At the HSE06-D3//r²SCAN+rVV10 level, atomic F adsorbed on amorphous SiO2 with 4.1 OH per nm² (coverage 0.69 per nm²) (remark: the same calculation in r2SCAN+rVV10 missed its lab check; one small patch, and a learned potential made the glass; the surface is metastable, as it has a lower form; a bond of the surface opens) shows an adsorption energy (negative if bound) of -1.82 eV and an adsorption energy (against half a free F2 molecule) of -1.04 eV.